Calculated properties

With r2SCAN+rVV10, we obtain for the (100) surface of rutile (P42/mnm) GeO2 (water chemical potential of -1.5 eV referenced to the isolated H2O molecule at 0 K, most stable termination found) (remark: not checked against measurements) a surface energy of 1.48 J m⁻² and a H2O coverage of 0 H2O per nm².